Computed values

compound; symmetry; system; theory; remark; result
gas-phase dissociation SiH(NHtBu)2⁺ → SiH(NHtBu)⁺ + NHtBu; -; -; ωB97M-V//ωB97X-D3(BJ); not checked against measurements; dissociation energy at 0 K 5.23 eV
otherwise Cl-saturated Ge(001)(2×1); -; reaction Si3H8(g) → Si2H5* + SiH3* (dissociative adsorption) at the two atoms of one dimer (bare Ge and bare Ge), periodic surface cell, 2.56 nm²; rev-vdW-DF2//r2SCAN+rVV10; "r2SCAN+rVV10 missed its lab check on barriers; one fragment hasn't reached its own site"; "activation barrier (from the adsorbed state) 0.34 eV; transition-state energy (relative to the separated reactants) -0.47 eV; overall barrier (largest rise from any state to a later one) 0.34 eV"
reaction Ti(N(CH3)2)3(Cp)* → Ti(N(CH3)2)2(Cp)* + N(CH3)2* on N/Ti-terminated TiN(100); -; -; RPBE//rev-vdW-DF2; -; energy of the transition state relative to the gas-phase reactant 2.94 eV
an isolated pair of neutral Cu and Y atoms; -; lowest electronic state found, spin-unrestricted; scalar-relativistic LDA; unlike r2SCAN's; net number of unpaired spins (2 Å apart) 0.00
RhTe; P63/mmc; -; r2SCAN + Boltzmann transport; this method missed its lab check; "phonon-limited resistivity at 373 K (along a) 34.3 μΩ cm; phonon-limited resistivity at 373 K (along c) 27.4 μΩ cm; phonon-limited resistivity at 373 K (averaged over directions) 31.6 μΩ cm"
aqueous-phase deprotonation step [Co(SO4)(H2O)5] → [Co(SO4)(OH)(H2O)4]⁻ + H⁺; -; ligand, in any protonation state: sulfate; PBE0-D3(BJ)/SMD//B3LYP-D4 with 12 explicit outer waters; "the same calculation in ωB97M-V/SMD missed its lab check; the method's mean absolute error on like measurements is 2.2 log units"; pKa at 25 °C 7.8
InGaZnO4 with an amorphous structure; -; In atom (bonded to 6 O at 2.13 to 2.40 Å), undefected host, quenched structure no. 8; r²SCAN; "such values missed their lab check, which had only other elements; a learned potential made the glass"; "quadrupole coupling C_Q of ¹¹⁵In 206 MHz; field-gradient asymmetry η 0.78"
rock-salt MgO with 1 Ca for Mg in 16 formula units; -; stress-free, space group Im-3m; r2SCAN+rVV10; not checked against measurements; "effective coordination number of Ca 6; largest displacement of Ca from its ideal site 0.00 Å; largest displacement of O from its ideal site 0.10 Å"
gaseous TaCl4(acac); -; name: (acetylacetonato)tetrachlorotantalum; ωB97X-D3(BJ); -; "Hirshfeld charge on the Ta atom 0.62 e; least positive Hirshfeld charge on one Cl atom -0.20 e; most positive Hirshfeld charge on one Cl atom -0.15 e; Hirshfeld charge on the acetylacetonato ligand 0.08 e"
body-centred cubic Mo(110) / H / body-centred cubic Mo(110) stack with H at 7.1 × 10¹⁴ cm⁻²; -; listed in order from bottom to top, close-packed rows aligned in plane; r²SCAN; "this method missed its lab check; an idealized interface"; work of separation (at the weakest cut) 4.51 J/m²
lone Al atom on a substrate-free pristine 1H-TaS2 single layer; -; -; rev-vdW-DF2; not checked against measurements; barrier to pass through the sheet from where it lands 3.32 eV
α-quartz silica; P3221; arsenic atom occupying a silicon lattice site adjacent to hydrogen at an interstitial site (As_Si–H_i), in the q = 0 charge state; r²SCAN; such values missed their lab check; "initial-state O 1s binding-energy shift from the perfect crystal (one atom 1.3 Å from the defect's centre) 0.32 eV; initial-state O 1s binding-energy shift from the perfect crystal (one atom 1.7 Å from the defect's centre) -0.03 eV; initial-state O 1s binding-energy shift from the perfect crystal (one atom 1.8 Å from the defect's centre) 0.08 eV; initial-state O 1s binding-energy shift from the perfect crystal (one atom 2.0 Å from the defect's centre) -0.82 eV; initial-state O 1s binding-energy shift from the perfect crystal (one atom 3.4 Å from the defect's centre) -0.04 eV; initial-state O 1s binding-energy shift from the perfect crystal (one atom 3.5 Å from the defect's centre) -0.18 eV"
NbOF3(OH)(H2O)⁻ (aq); -; distorted octahedron, spin multiplicity 1; ωB97M-V/SMD//B3LYP-D4 with no outer waters; -; "HOMO energy -11.022 eV; LUMO energy (may be a diffuse state) 0.790 eV; continuum solvation energy -298.1 kJ/mol; dipole moment (about the center of mass) 9.08 D"
fluorinated (001) surface of monoclinic ZrO2, with 7.5 bridging F per nm², after adsorbing 3.7 HF per nm²; -; 1.07 nm^2 surface supercell; r2SCAN+rVV10; from a provisional projection; "mean H-O ICOHP (added H bonded to 1 O) -9.24 eV; mean H-O bond order ICOBI (added H bonded to 1 O) 0.77"
niobium arsenide (NbAs); I41md; free-standing (100) slab, 1.21 nm thick,, 7-layer slab; r²SCAN; magnetic here, unlike the bulk, perhaps spuriously; "relaxed interlayer spacing (layers 1 and 2 from the top) 1.673 Å; relaxed interlayer spacing (layers 2 and 3 from the top) 1.766 Å; relaxed interlayer spacing (layers 3 and 4 from the top) 1.735 Å"
molybdenum monocarbide (MoC); P-6m2; ruthenium atom occupying a carbon lattice site (RuC); optB86b-vdW on r2SCAN geometries; "not checked against measurements; may not be converged with the cell's size"; solution energy (against bulk Ru and diamond) 6.91 eV
the gas-phase reaction Cu(hfac)(vtms) → Cu(vtms) + hfac; -; hfac: hexafluoroacetylacetonate, vtms: vinyltrimethylsilane, SiC5H12; rev-vdW-DF2//PBE0-D3(BJ); not checked against measurements; reaction enthalpy at 298 K 487.9 kJ/mol
ruthenium aluminide (RuAl); Pm-3m; surface step running in the [010] direction on the (100) facet with aluminum termination, unreconstructed, one layer high, from the vicinal (201) surface with terraces 6.0 Å wide, second lowest-energy edge termination in PBEsol at midway chemical potentials, whose least coordinated atom is Al with 8 neighbours, with 0.5 fewer Al atoms per period than the crystal and its terraces would have, for the Al atom with 11 neighbours within 3.09 Å; GGA-PBEsol; -; "outward displacement from the bulk site (normal to the vicinal surface) -0.02 Å; mean change in its bond lengths from the bulk -0.4 %"
anatase phase of TiO2; -; (101)-oriented film under -0.5% biaxial strain, space group C2/m; r2SCAN+rVV10; not checked against measurements; "mean bond length of Ti 1.942 Å; shortest bond of Ti 1.921 Å; effective coordination number of Ti 6; largest displacement of Ti from its ideal site 0.01 Å; largest displacement of O from its ideal site 0.01 Å"
initially bare Cu(111), after adsorbing 1.5 I per nm²; -; reaction I(g) → I(surface), 0.66 nm² cell; rev-vdW-DF2//r2SCAN+rVV10; r2SCAN+rVV10 missed its lab check; mean reaction energy (from zero up to this coverage) -2.82 eV
sigma-5 (310)[001] symmetric tilt grain boundary in fcc Rh with N impurity; -; area per solute atom of 0.91 nm²; GGA-PBEsol; the same calculation in r2SCAN missed its lab check; segregation energy from an interstitial site in bulk Rh (negative if bound) (most stable site) -1.31 eV
surface decomposition of Ni(CO)* to Ni* + CO* over Ni(111); -; -; harmonic transition-state theory on optB88-vdW//rev-vdW-DF2; "the same calculation in rev-vdW-DF2 missed its lab check on barriers; the saddle has no imaginary mode on a rigid slab"; "log10 of the forward rate constant in s⁻¹ (200 °C) 12.0; log10 of the forward rate constant in s⁻¹ (300 °C) 12.1; log10 of the forward rate constant in s⁻¹ (400 °C) 12.2; log10 of the backward rate constant in s⁻¹ (300 °C, per site at unit coverages) 11.3"
O vacancy near the amorphous Al2O3/amorphous InGa3Zn2O8 interface; -; 1.2 Å into the amorphous Al2O3 from interface 1, total charge +2, reaction: H in the O vacancy + H on a nearby anion → the vacancy + H2; r²SCAN; "one path at one site in one model; may include a change elsewhere in the stack; not checked against measurements"; "forward barrier 1.53 eV; reverse barrier 0.55 eV; reaction energy (final less initial state) 0.98 eV"
reaction RhH(PF3)3* → RhH(PF3)2* + PF3* on Si-terminated MnP-type RhSi(011) (axes b < a < c); -; -; rev-vdW-DF2; this method missed its lab check; activation barrier from the adsorbed reactant 0.32 eV
Ti(CH3)Cl3(ads) + AlH3(ads) → Ti(CH3)Cl2(ads) + AlH3Cl(ads) on Al-terminated γ-TiAl(110); -; -; harmonic transition-state theory on r2SCAN+rVV10//rev-vdW-DF2; "the same calculation in rev-vdW-DF2 missed its lab check on barriers; the slab's lower magnetic state isn't used"; "log10 of the forward rate constant in s⁻¹ (200 °C, per site at unit coverages) -0.5; log10 of the forward rate constant in s⁻¹ (300 °C, per site at unit coverages) 1.9; log10 of the forward rate constant in s⁻¹ (400 °C, per site at unit coverages) 3.6"
Ta(CH3)2Cl2 on N-terminated ε-TaN(10-11); -; -; rev-vdW-DF2; "this method missed its lab check; some starts fell apart, so it may be short-lived"; formation energy (against Ta(s), CH4(g), HCl(g) and H2(g)) -3.41 eV
gas-phase dissociation In(allyl)⁺ → In + allyl⁺; -; -; ωB97M-V//ωB97X-D3(BJ); not checked against measurements; dissociation energy at 0 K 2.99 eV
La2O3(0001) (hexagonal, hydroxylated, 10.0 OH/nm²); -; "surface O atom (bonded to 4 La; 2.4 Å below the surface's top heavy atom; one of 5 alike)"; r2SCAN on r2SCAN+rVV10 geometries; "one of several forms of this termination; the surface is metastable, as it has a lower form; a little less sure, as it converged slowly"; Bader charge of O (with the core hole, counting its charge) -0.84 e
TiN(111)/o-Hf0.5Zr0.5O2/TiN(111) capacitor with 5.6 excess O atoms/nm²; -; "Hf atom (bonded to 1 H at 1.95 Å and 5 O at 2.04 to 2.17 Å; bonded to the added H; 3.0 Å into the orthorhombic Hf0.5Zr0.5O2 from the electrode's outer plane that the polarization points towards) at interstitial H (2.5 Å into the orthorhombic Hf0.5Zr0.5O2 from the electrode's outer plane that the polarization points towards) in a stack"; r²SCAN; "one small model of the interface; the oxide has a head-to-head domain wall"; "Bader charge of Hf (ground state) 2.42 e; gain of electrons on the atom with a core hole (in the bands within about 1 eV of the Fermi level) 0.45"
reactant complex of the gas-phase oxidative addition Rh(C2H4)Cp + CH4 → RhH(C2H4)(CH3)Cp; -; 2S+1 = 1; PBE0-D3(BJ)//ωB97X-D3(BJ); not checked against measurements; enthalpy at 298 K relative to the separated reactants -32.0 kJ/mol
a-InGaZnO (In:Ga:Zn = 1:1:4); -; "O atom (bonded to 4 Zn; 3.91 Å from the defect) at an O vacancy (charge +2; the missing O was bonded to 4 Zn; nearest metals Zn at 2.0 Å, Zn at 2.1 Å, Zn at 2.2 Å, Zn at 2.8 Å and Zn at 3.3 Å)"; r²SCAN; "such values missed their lab check; a learned potential made the glass; the sign means little, as η is near 1"; "quadrupole coupling C_Q of ¹⁷O -2.78 MHz; field-gradient asymmetry η 0.90"
intermediate in the aqueous cleavage of the Si-Si bond of SiH3-SiH3 (a cluster model of silicon) by water (helped by F⁻); -; "3 further explicit waters, etchant at 1 mol/L, direct path with no adduct; at this point: with the bond broken and a new group on the center"; ωB97M-V/SMD//B3LYP-D4; -; "intrinsic atomic orbital charge on the central Si 1.01 e; intrinsic atomic orbital charge on the leaving Si -0.24 e; Si-O Wiberg bond order (new bond) 0.75"